Simulation summary

At the r²SCAN + SOC level, rhombohedral sodium strontium lead bromide Na₂SrPbBr₆ (R3, No. 146) shows a r2SCAN gap with the coupling of 3.51 eV. At the r²SCAN + SOC level, orthorhombic bismuth copper sulfide BiCuS₃ (Pnma, No. 62) shows a r2SCAN gap with the coupling of 0.20 eV. According to r²SCAN + SOC, orthorhombic AgTaO₃ (silver tantalate) (Pnma, No. 62) has a r2SCAN gap with the coupling of 2.22 eV. At the r²SCAN + SOC level, monoclinic Mg₂V₂O₇ (magnesium pyrovanadate) (C2/c, No. 15) shows a r2SCAN gap with the coupling of 3.51 eV.